DFT results

ωB97X-D3(BJ) predicts that gaseous TiCl3(acac)⁺ (doublet, cation of: (acetylacetonato)trichlorotitanium) has a Hirshfeld charge on the Ti atom of 0.48 e, a Hirshfeld charge on each Cl atom of -0.06 e, a Hirshfeld charge on the acetylacetonato ligand of 0.70 e, a Hirshfeld spin population on the Ti atom of 0.01, a Hirshfeld spin population on each Cl atom of 0.01 and a Hirshfeld spin population on the acetylacetonato ligand of 0.97.
ωB97X-D3(BJ) gives gaseous Ti(NEtMe)4⁺ (doublet, cation of: tetrakis(ethylmethylamido)titanium) a Hirshfeld charge on the Ti atom of 0.50 e, a least positive Hirshfeld charge on one ethylmethylamido ligand of 0.04 e, a most positive Hirshfeld charge on one ethylmethylamido ligand of 0.38 e, a Hirshfeld spin population on the Ti atom of -0.03, a lowest Hirshfeld spin population on one ethylmethylamido ligand of 0.01 and a highest Hirshfeld spin population on one ethylmethylamido ligand of 0.93.
ωB97X-D3(BJ) predicts that gaseous TiF4(SMe2)⁺ (doublet, in loosely held pieces, cation of: (dimethyl sulfide)tetrafluorotitanium) has a Hirshfeld charge on the Ti atom of 0.86 e, a least positive Hirshfeld charge on one F atom of -0.23 e, a most positive Hirshfeld charge on one F atom of -0.19 e, a Hirshfeld spin population on the Ti atom of 0.00, a lowest Hirshfeld spin population on one F atom of 0.00 and a highest Hirshfeld spin population on one F atom of 0.02.
ωB97X-D3(BJ) gives gaseous Ti(NEtMe)4 (name: tetrakis(ethylmethylamido)titanium) a Hirshfeld charge on the Ti atom of 0.49 e and a Hirshfeld charge on each ethylmethylamido ligand of -0.12 e.
ωB97X-D3(BJ) gives gaseous TiCl2(OtBu) (name: (tert-butoxo)dichlorotitanium) a Hirshfeld charge on the Ti atom of 0.51 e, a Hirshfeld charge on each Cl atom of -0.22 e, a Hirshfeld charge on the tert-butoxo ligand of -0.06 e, a Hirshfeld spin population on the Ti atom of 0.99, a Hirshfeld spin population on each Cl atom of 0.01 and a Hirshfeld spin population on the tert-butoxo ligand of 0.00.
ωB97X-D3(BJ) predicts that gaseous TiCpBr3 (name: tribromo(cyclopentadienyl)titanium) has a Hirshfeld charge on the Ti atom of 0.29 e, a Hirshfeld charge on the cyclopentadienyl ligand of 0.17 e and a Hirshfeld charge on each Br atom of -0.15 e.
ωB97X-D3(BJ) gives gaseous TiCl2(NEtMe)⁺ (singlet, rearranged, cation of: dichloro(ethylmethylamido)titanium) a Hirshfeld charge on the Ti atom of 0.60 e, a least positive Hirshfeld charge on one Cl atom of -0.07 e and a most positive Hirshfeld charge on one Cl atom of -0.05 e.
ωB97X-D3(BJ) gives gaseous Ti(SiMe3)Cl3⁺ (doublet, rearranged, cation of: trichloro(trimethylsilyl)titanium) a Hirshfeld charge on the Ti atom of 0.48 e, a least positive Hirshfeld charge on one Cl atom of -0.09 e, a most positive Hirshfeld charge on one Cl atom of 0.06 e, a Hirshfeld spin population on the Ti atom of 0.94, a lowest Hirshfeld spin population on one Cl atom of -0.01 and a highest Hirshfeld spin population on one Cl atom of 0.03.
ωB97X-D3(BJ) gives gaseous TiO(OH)2 (name: dihydroxooxotitanium) a Hirshfeld charge on the Ti atom of 0.83 e, a Hirshfeld charge on the lone O on the central Ti of -0.42 e and a Hirshfeld charge on each hydroxo ligand of -0.20 e.
ωB97X-D3(BJ) predicts that gaseous TiCl3(NH3)⁺ (singlet, cation of: amminetrichlorotitanium) has a Hirshfeld charge on the Ti atom of 0.56 e, a Hirshfeld charge on each Cl atom of 0.00 e and a Hirshfeld charge on the ammine ligand of 0.45 e.
ωB97X-D3(BJ) predicts that gaseous TiCl3(OiPr) (name: trichloro(isopropoxo)titanium) has a Hirshfeld charge on the Ti atom of 0.47 e, a Hirshfeld charge on each Cl atom of -0.16 e and a Hirshfeld charge on the isopropoxo ligand of 0.00 e.
ωB97X-D3(BJ) gives gaseous TiClI⁺ (doublet, cation of: chloroiodotitanium) a Hirshfeld charge on the Ti atom of 0.86 e, a Hirshfeld charge on the Cl atom of -0.01 e, a Hirshfeld charge on the I atom of 0.15 e, a Hirshfeld spin population on the Ti atom of 1.05, a Hirshfeld spin population on the Cl atom of -0.01 and a Hirshfeld spin population on the I atom of -0.04.
ωB97X-D3(BJ) predicts that gaseous TiCl3(OSiMe3) (name: trichloro(trimethylsiloxo)titanium) has a Hirshfeld charge on the Ti atom of 0.49 e, a Hirshfeld charge on each Cl atom of -0.14 e and a Hirshfeld charge on the trimethylsiloxo ligand of -0.05 e.
ωB97X-D3(BJ) gives gaseous TiF(OH)3⁻ (doublet, anion of: fluorotrihydroxotitanium) a Hirshfeld charge on the Ti atom of 0.41 e, a Hirshfeld charge on the F atom of -0.37 e, a least positive Hirshfeld charge on one hydroxo ligand of -0.35 e, a most positive Hirshfeld charge on one hydroxo ligand of -0.34 e, a Hirshfeld spin population on the Ti atom of 0.90 and a Hirshfeld spin population on the F atom of 0.01.
ωB97X-D3(BJ) predicts that gaseous Ti(CF3)(OMe)3 (name: trimethoxo(trifluoromethyl)titanium) has a Hirshfeld charge on the Ti atom of 0.60 e, a Hirshfeld charge on the trifluoromethyl ligand of -0.25 e and a Hirshfeld charge on each methoxo ligand of -0.12 e.
ωB97X-D3(BJ) predicts that gaseous Ti(NH2)3 (name: triamidotitanium) has a Hirshfeld charge on the Ti atom of 0.52 e, a Hirshfeld charge on each amido ligand of -0.17 e, a Hirshfeld spin population on the Ti atom of 0.99 and a Hirshfeld spin population on each amido ligand of 0.00.